Simulation summary

Task: estimate the r2SCAN + SOC result for C₁₂H₆F₆N₂O in C2/c.
Answer: valence-band spin splitting 0.00 meV, linear-in-k valence-band spin-splitting parameter 0.00 eV Å, spin-splitting energy ΔE (CB) 0.00 meV and SOC-induced spin-splitting parameter α (conduction band) 0.00 eV Å

Task: estimate the r2SCAN + SOC result for bismuth oxide in P3̄m1.
Answer: valence-band spin splitting 0.00 meV, linear-in-k valence-band spin-splitting parameter 0.00 eV Å, spin-splitting energy ΔE (CB) 0.00 meV and SOC-induced spin-splitting parameter α (conduction band) 0.00 eV Å

Task: estimate the r2SCAN + SOC result for K3Y3HfSe8 in R-3m.
Answer: valence-band spin splitting 0.00 meV, linear-in-k valence-band spin-splitting parameter 0.00 eV Å, spin-splitting energy ΔE (CB) 0.00 meV and SOC-induced spin-splitting parameter α (conduction band) 0.00 eV Å

Task: estimate the r2SCAN + SOC result for K₃HBrCl in P2₁/m.
Answer: valence-band spin splitting 0.00 meV, linear-in-k valence-band spin-splitting parameter 0.00 eV Å, spin-splitting energy ΔE (CB) 0.00 meV and SOC-induced spin-splitting parameter α (conduction band) 0.00 eV Å

Task: estimate the r2SCAN + SOC result for CdScIO₆ in P3̄1c.
Answer: valence-band spin splitting 0.00 meV, linear-in-k valence-band spin-splitting parameter 0.00 eV Å, spin-splitting energy ΔE (CB) 0.00 meV and SOC-induced spin-splitting parameter α (conduction band) 0.00 eV Å

Q: What does r2SCAN + SOC give for δ-calcium tellurite?
A: The valence-band spin splitting is 0.00 meV and the spin-splitting energy ΔE (CB) is 0.00 meV.

Task: estimate the r2SCAN + SOC result for C₂H₃N₅O₂ in P2₁/c.
Answer: valence-band spin splitting 0.00 meV, linear-in-k valence-band spin-splitting parameter 0.00 eV Å, spin-splitting energy ΔE (CB) 0.00 meV and SOC-induced spin-splitting parameter α (conduction band) 0.00 eV Å

Q: What does r2SCAN + SOC give for the silver bismuth oxide Ag₅BiO₄ in P2₁/c?
A: The valence-band spin splitting is 0.00 meV, the linear-in-k valence-band spin-splitting parameter is 0.00 eV Å, the spin-splitting energy ΔE (CB) is 0.00 meV and the SOC-induced spin-splitting parameter α (conduction band) is 0.00 eV Å.

Task: estimate the r2SCAN + SOC result for Ba₄AsPI₂ in P2/m.
Answer: valence-band spin splitting 0.00 meV, linear-in-k valence-band spin-splitting parameter 0.00 eV Å, spin-splitting energy ΔE (CB) 0.00 meV and SOC-induced spin-splitting parameter α (conduction band) 0.00 eV Å

Task: estimate the r2SCAN + SOC result for Ge₂ON₂ in Cc.
Answer: valence-band spin splitting 0.00 meV and spin-splitting energy ΔE (CB) 0.00 meV

Task: estimate the r2SCAN + SOC result for the rubidium lithium silver chloride RbLiAg₂Cl₄ in I222.
Answer: valence-band spin splitting 0.00 meV, linear-in-k valence-band spin-splitting parameter 0.08 eV Å and spin-splitting energy ΔE (CB) 0.00 meV

Task: estimate the r2SCAN + SOC result for the potassium platinum sulfide K₂PtS₂ in Immm.
Answer: valence-band spin splitting 0.00 meV, linear-in-k valence-band spin-splitting parameter 0.00 eV Å, spin-splitting energy ΔE (CB) 0.00 meV and SOC-induced spin-splitting parameter α (conduction band) 0.00 eV Å

Task: estimate the r2SCAN + SOC result for NaNb₆O₁₅F in Amm2.
Answer: valence-band spin splitting 0.00 meV and spin-splitting energy ΔE (CB) 0.00 meV

Task: estimate the r2SCAN + SOC result for Na5I4Br in I4/mmm.
Answer: valence-band spin splitting 0.00 meV, linear-in-k valence-band spin-splitting parameter 0.00 eV Å, spin-splitting energy ΔE (CB) 0.00 meV and SOC-induced spin-splitting parameter α (conduction band) 0.00 eV Å

Q: What does r2SCAN + SOC give for the barium indium oxide Ba₃In₄O₉ in R32?
A: The valence-band spin splitting is 0.00 meV and the spin-splitting energy ΔE (CB) is 0.00 meV.

Task: estimate the r2SCAN + SOC result for Na8GeSi6O18 in R-3m.
Answer: valence-band spin splitting 0.00 meV, linear-in-k valence-band spin-splitting parameter 0.00 eV Å, spin-splitting energy ΔE (CB) 0.00 meV and SOC-induced spin-splitting parameter α (conduction band) 0.00 eV Å

Task: estimate the r2SCAN + SOC result for the bismuth gold oxide BiAuO₂ in P6₃/mmc.
Answer: valence-band spin splitting 0.00 meV, linear-in-k valence-band spin-splitting parameter 0.00 eV Å, spin-splitting energy ΔE (CB) 0.00 meV and SOC-induced spin-splitting parameter α (conduction band) 0.00 eV Å

Task: estimate the r2SCAN + SOC result for C₇H₁₅N₃O₅ in P2₁.
Answer: valence-band spin splitting 0.00 meV and spin-splitting energy ΔE (CB) 1 meV

Task: estimate the r2SCAN + SOC result for Ca₆As₂PN in P2₁/c.
Answer: valence-band spin splitting 0.00 meV, linear-in-k valence-band spin-splitting parameter 0.00 eV Å, spin-splitting energy ΔE (CB) 0.00 meV and SOC-induced spin-splitting parameter α (conduction band) 0.00 eV Å

Q: What does r2SCAN + SOC give for the bismuth copper cobalt oxide BiCu₃Co₄O₁₂ in Im3̄?
A: The valence-band spin splitting is 0.00 meV, the linear-in-k valence-band spin-splitting parameter is 0.00 eV Å, the spin-splitting energy ΔE (CB) is 0.00 meV and the SOC-induced spin-splitting parameter α (conduction band) is 0.00 eV Å.

Q: What does r2SCAN + SOC give for Mg3PdO2(BO3)2 in C2/m?
A: The valence-band spin splitting is 0.00 meV, the linear-in-k valence-band spin-splitting parameter is 0.00 eV Å, the spin-splitting energy ΔE (CB) is 0.00 meV and the SOC-induced spin-splitting parameter α (conduction band) is 0.00 eV Å.

Task: estimate the r2SCAN + SOC result for C₁₀H₈Cu₂N₈ in P2₁/c.
Answer: valence-band spin splitting 0.00 meV, linear-in-k valence-band spin-splitting parameter 0.00 eV Å, spin-splitting energy ΔE (CB) 0.00 meV and SOC-induced spin-splitting parameter α (conduction band) 0.00 eV Å

Task: estimate the r2SCAN + SOC result for hydrazinium pentazolate in P2₁/c.
Answer: valence-band spin splitting 0.00 meV, linear-in-k valence-band spin-splitting parameter 0.00 eV Å, spin-splitting energy ΔE (CB) 0.00 meV and SOC-induced spin-splitting parameter α (conduction band) 0.00 eV Å

Q: What does r2SCAN + SOC give for C₁₃H₁₈N₂O₇ in P1?
A: The valence-band spin splitting is 0.00 meV and the spin-splitting energy ΔE (CB) is 0.00 meV.

Task: estimate the r2SCAN + SOC result for C10H14O2 in P21/c.
Answer: valence-band spin splitting 0.00 meV, linear-in-k valence-band spin-splitting parameter 0.00 eV Å, spin-splitting energy ΔE (CB) 0.00 meV and SOC-induced spin-splitting parameter α (conduction band) 0.00 eV Å

Q: What does r2SCAN + SOC give for R-niobium pentoxide in C2/m?
A: The valence-band spin splitting is 0.00 meV, the linear-in-k valence-band spin-splitting parameter is 0.00 eV Å, the spin-splitting energy ΔE (CB) is 0.00 meV and the SOC-induced spin-splitting parameter α (conduction band) is 0.00 eV Å.

Q: What does r2SCAN + SOC give for BaCaGeO₄ in P2₁/m?
A: The valence-band spin splitting is 0.00 meV, the linear-in-k valence-band spin-splitting parameter is 0.00 eV Å, the spin-splitting energy ΔE (CB) is 0.00 meV and the SOC-induced spin-splitting parameter α (conduction band) is 0.00 eV Å.

Q: What does r2SCAN + SOC give for the sodium zinc fluoride NaZn₃F₇ in C2/c?
A: The valence-band spin splitting is 0.00 meV, the linear-in-k valence-band spin-splitting parameter is 0.00 eV Å, the spin-splitting energy ΔE (CB) is 0.00 meV and the SOC-induced spin-splitting parameter α (conduction band) is 0.00 eV Å.

Q: What does r2SCAN + SOC give for Cs₈As₂Te in Immm?
A: The valence-band spin splitting is 0.00 meV, the linear-in-k valence-band spin-splitting parameter is 0.00 eV Å, the spin-splitting energy ΔE (CB) is 0.00 meV and the SOC-induced spin-splitting parameter α (conduction band) is 0.00 eV Å.

Q: What does r2SCAN + SOC give for K2Mg(CO3)2·4H2O in P21/c?
A: The valence-band spin splitting is 0.00 meV, the linear-in-k valence-band spin-splitting parameter is 0.00 eV Å, the spin-splitting energy ΔE (CB) is 0.00 meV and the SOC-induced spin-splitting parameter α (conduction band) is 0.00 eV Å.

Task: estimate the r2SCAN + SOC result for C20H8S2 in P21/c.
Answer: valence-band spin splitting 0.00 meV, linear-in-k valence-band spin-splitting parameter 0.00 eV Å, spin-splitting energy ΔE (CB) 0.00 meV and SOC-induced spin-splitting parameter α (conduction band) 0.00 eV Å

Q: What does r2SCAN + SOC give for TlGaTeO₆ in P3̄1c?
A: The valence-band spin splitting is 0.00 meV, the linear-in-k valence-band spin-splitting parameter is 0.00 eV Å, the spin-splitting energy ΔE (CB) is 0.00 meV and the SOC-induced spin-splitting parameter α (conduction band) is 0.00 eV Å.